Calculated properties

Q: What does scalar-relativistic ωB97M-V give for an isolated neutral Cl–Pt atom pair (most stable electronic state found, E = 0 for the dissociated atoms) (remark: not checked against measurements; lacks spin-orbit coupling, which matters here)?
A: The interaction energy (1.6 Å apart) is 4.171 eV, the interaction energy (1.8 Å apart) is -1.229 eV and the interaction energy (2 Å apart) is -3.028 eV.

Q: What does scalar-relativistic ωB97M-V give for an isolated neutral Al–Zn atom pair (most stable electronic state found, E = 0 for the dissociated atoms) (remark: not checked against measurements)?
A: The interaction energy (1.8 Å apart) is 2.874 eV, the interaction energy (2 Å apart) is 1.098 eV, the interaction energy (2.2 Å apart) is 0.249 eV and the interaction energy (2.4 Å apart) is -0.118 eV.

Q: What does scalar-relativistic ωB97M-V give for an isolated neutral Ar–In atom pair (most stable electronic state found, E = 0 for the dissociated atoms) (remark: not checked against measurements)?
A: The interaction energy (2 Å apart) is 3.891 eV, the interaction energy (2.2 Å apart) is 1.981 eV, the interaction energy (2.4 Å apart) is 1.005 eV, the interaction energy (2.6 Å apart) is 0.496 eV, the interaction energy (2.8 Å apart) is 0.229 eV and the interaction energy (3 Å apart) is 0.091 eV.

Q: What does scalar-relativistic r2SCAN give for an isolated neutral Cr–Re atom pair (most stable electronic state found, E = 0 for the dissociated atoms) (remark: not checked against measurements; lacks spin-orbit coupling, which matters here)?
A: The interaction energy (1.6 Å apart) is 1.746 eV, the interaction energy (1.8 Å apart) is -0.805 eV and the interaction energy (2 Å apart) is -1.476 eV.

Q: What does scalar-relativistic LDA give for a neutral Be atom interacting with a second neutral Be atom in vacuum (most stable electronic state found, E = 0 for the dissociated atoms) (remark: not checked against measurements)?
A: The interaction energy (2 Å apart) is -0.271 eV and the interaction energy (2.2 Å apart) is -0.505 eV.

Task: estimate the scalar-relativistic r2SCAN result for an isolated neutral Rb–Y atom pair (most stable electronic state found, E = 0 for the dissociated atoms) (remark: not checked against measurements).
Answer: interaction energy (0.7 Å apart) 718.7 eV, interaction energy (0.8 Å apart) 456.3 eV, interaction energy (0.9 Å apart) 301.7 eV, interaction energy (1 Å apart) 203.3 eV, interaction energy (1.1 Å apart) 139.6 eV and interaction energy (1.2 Å apart) 96.71 eV

Q: What does scalar-relativistic r2SCAN give for an isolated pair of neutral Ru and Cs atoms (lowest electronic state found, relative to the separate atoms) (remark: not checked against measurements)?
A: The interaction energy (0.35 Å apart) is 8994.3 eV, the interaction energy (0.4 Å apart) is 6216.1 eV, the interaction energy (0.45 Å apart) is 4492.6 eV, the interaction energy (0.5 Å apart) is 3334.9 eV, the interaction energy (0.6 Å apart) is 1896.9 eV and the interaction energy (0.7 Å apart) is 1097.3 eV.

Q: What does scalar-relativistic PBE0 give for an isolated pair of neutral Ca and As atoms (lowest electronic state found, relative to the separate atoms) (remark: not checked against measurements)?
A: The interaction energy (1.8 Å apart) is 3.908 eV, the interaction energy (2 Å apart) is 1.013 eV, the interaction energy (2.2 Å apart) is -0.251 eV and the interaction energy (2.4 Å apart) is -1.058 eV.

Q: What does scalar-relativistic LDA give for an isolated pair of neutral Br and Pd atoms (lowest electronic state found, relative to the separate atoms) (remark: not checked against measurements)?
A: The interaction energy (2.2 Å apart) is -3.214 eV.

Q: What does scalar-relativistic r2SCAN give for an isolated neutral H–Kr atom pair (most stable electronic state found, E = 0 for the dissociated atoms) (remark: not checked against measurements)?
A: The interaction energy (1.2 Å apart) is 4.777 eV, the interaction energy (1.3 Å apart) is 3.478 eV, the interaction energy (1.4 Å apart) is 2.555 eV, the interaction energy (1.5 Å apart) is 1.880 eV, the interaction energy (1.6 Å apart) is 1.378 eV and the interaction energy (1.8 Å apart) is 0.728 eV.

Q: What does scalar-relativistic ωB97M-V give for an isolated neutral F–Sb atom pair (most stable electronic state found, E = 0 for the dissociated atoms) (remark: not checked against measurements)?
A: The interaction energy (0.2 Å apart) is 8430.2 eV, the interaction energy (0.25 Å apart) is 5189.4 eV, the interaction energy (0.3 Å apart) is 3414.2 eV, the interaction energy (0.35 Å apart) is 2378.4 eV, the interaction energy (0.4 Å apart) is 1713.7 eV and the interaction energy (0.45 Å apart) is 1247.2 eV.

Task: estimate the scalar-relativistic ωB97M-V result for an isolated pair of neutral S and I atoms (lowest electronic state found, relative to the separate atoms) (remark: not checked against measurements).
Answer: interaction energy (1.2 Å apart) 71.52 eV, interaction energy (1.3 Å apart) 47.49 eV, interaction energy (1.4 Å apart) 30.57 eV, interaction energy (1.5 Å apart) 18.89 eV, interaction energy (1.6 Å apart) 10.98 eV and interaction energy (1.8 Å apart) 2.292 eV

Q: What does scalar-relativistic MP2 give for an isolated neutral Ne–Pb atom pair (most stable electronic state found, E = 0 for the dissociated atoms) (remark: not checked against measurements; lacks spin-orbit coupling, which matters here)?
A: The interaction energy (1.5 Å apart) is 12.21 eV, the interaction energy (1.6 Å apart) is 8.039 eV, the interaction energy (1.8 Å apart) is 3.547 eV, the interaction energy (2 Å apart) is 1.576 eV, the interaction energy (2.2 Å apart) is 0.689 eV and the interaction energy (2.4 Å apart) is 0.286 eV.

Q: What does scalar-relativistic PBE0 give for an isolated neutral S–Se atom pair (most stable electronic state found, E = 0 for the dissociated atoms) (remark: not checked against measurements)?
A: The interaction energy (1.1 Å apart) is 61.98 eV, the interaction energy (1.2 Å apart) is 38.64 eV, the interaction energy (1.3 Å apart) is 22.76 eV, the interaction energy (1.4 Å apart) is 12.21 eV, the interaction energy (1.5 Å apart) is 5.367 eV and the interaction energy (1.6 Å apart) is 1.046 eV.

Q: What does scalar-relativistic Hartree-Fock give for an isolated neutral Sb–Cs atom pair (most stable electronic state found, E = 0 for the dissociated atoms) (remark: not checked against measurements)?
A: The interaction energy (0.35 Å apart) is 10040.3 eV, the interaction energy (0.4 Å apart) is 7047.8 eV, the interaction energy (0.45 Å apart) is 5069.3 eV, the interaction energy (0.5 Å apart) is 3747.2 eV, the interaction energy (0.6 Å apart) is 2103.5 eV and the interaction energy (0.7 Å apart) is 1263.9 eV.

Task: estimate the scalar-relativistic LDA result for an isolated neutral Na–Pb atom pair (most stable electronic state found, E = 0 for the dissociated atoms) (remark: not checked against measurements).
Answer: interaction energy (0.25 Å apart) 8594.0 eV, interaction energy (0.3 Å apart) 5526.8 eV, interaction energy (0.35 Å apart) 3734.8 eV, interaction energy (0.4 Å apart) 2619.4 eV, interaction energy (0.45 Å apart) 1879.4 eV and interaction energy (0.5 Å apart) 1370.0 eV

Q: What does scalar-relativistic r2SCAN give for an isolated neutral Sc–Co atom pair (most stable electronic state found, E = 0 for the dissociated atoms) (remark: not checked against measurements)?
A: The interaction energy (0.2 Å apart) is 10566.7 eV, the interaction energy (0.25 Å apart) is 6488.3 eV, the interaction energy (0.3 Å apart) is 4154.4 eV, the interaction energy (0.35 Å apart) is 2787.9 eV, the interaction energy (0.4 Å apart) is 1959.2 eV and the interaction energy (0.45 Å apart) is 1429.2 eV.

Task: estimate the scalar-relativistic LDA result for an isolated neutral Li–Sb atom pair (most stable electronic state found, E = 0 for the dissociated atoms) (remark: not checked against measurements).
Answer: interaction energy (0.1 Å apart) 10191.2 eV, interaction energy (0.125 Å apart) 7032.5 eV, interaction energy (0.15 Å apart) 5129.5 eV, interaction energy (0.2 Å apart) 3053.7 eV, interaction energy (0.25 Å apart) 1954.8 eV and interaction energy (0.3 Å apart) 1296.6 eV

Q: What does scalar-relativistic r2SCAN give for an isolated neutral Sr–Mo atom pair (most stable electronic state found, E = 0 for the dissociated atoms) (remark: not checked against measurements)?
A: The interaction energy (1.4 Å apart) is 35.07 eV, the interaction energy (1.5 Å apart) is 22.54 eV, the interaction energy (1.6 Å apart) is 14.36 eV, the interaction energy (1.8 Å apart) is 5.814 eV, the interaction energy (2 Å apart) is 2.810 eV and the interaction energy (2.2 Å apart) is 1.319 eV.

Q: What does scalar-relativistic Hartree-Fock give for an isolated neutral He–Cs atom pair (most stable electronic state found, E = 0 for the dissociated atoms) (remark: not checked against measurements)?
A: The interaction energy (2.4 Å apart) is 0.480 eV, the interaction energy (2.6 Å apart) is 0.289 eV, the interaction energy (2.8 Å apart) is 0.190 eV, the interaction energy (3 Å apart) is 0.136 eV, the interaction energy (3.25 Å apart) is 0.098 eV and the interaction energy (3.5 Å apart) is 0.075 eV.

Q: What does scalar-relativistic PBE0 give for an isolated neutral Se–Ag atom pair (most stable electronic state found, E = 0 for the dissociated atoms) (remark: not checked against measurements)?
A: The interaction energy (0.3 Å apart) is 9742.8 eV, the interaction energy (0.35 Å apart) is 6544.2 eV, the interaction energy (0.4 Å apart) is 4621.6 eV, the interaction energy (0.45 Å apart) is 3286.2 eV, the interaction energy (0.5 Å apart) is 2339.4 eV and the interaction energy (0.6 Å apart) is 1281.6 eV.

Task: estimate the scalar-relativistic CCSD(T) result for an isolated neutral Fe–Ag atom pair (most stable electronic state found, E = 0 for the dissociated atoms) (remark: not checked against measurements).
Answer: interaction energy (0.7 Å apart) 569.6 eV, interaction energy (0.8 Å apart) 332.6 eV, interaction energy (0.9 Å apart) 203.8 eV, interaction energy (1 Å apart) 129.2 eV, interaction energy (1.1 Å apart) 83.63 eV and interaction energy (1.2 Å apart) 54.28 eV

Task: estimate the scalar-relativistic ωB97M-V result for an isolated neutral Al–Te atom pair (most stable electronic state found, E = 0 for the dissociated atoms) (remark: not checked against measurements).
Answer: interaction energy (0.2 Å apart) 11789.8 eV, interaction energy (0.25 Å apart) 7276.7 eV, interaction energy (0.3 Å apart) 4851.1 eV, interaction energy (0.35 Å apart) 3375.0 eV, interaction energy (0.4 Å apart) 2383.7 eV and interaction energy (0.45 Å apart) 1724.3 eV

Q: What does scalar-relativistic CCSD(T) give for an isolated neutral N–Pb atom pair (most stable electronic state found, E = 0 for the dissociated atoms) (remark: not checked against measurements; lacks spin-orbit coupling, which matters here; less sure, as one determinant describes the pair poorly)?
A: The interaction energy (2 Å apart) is -2.060 eV.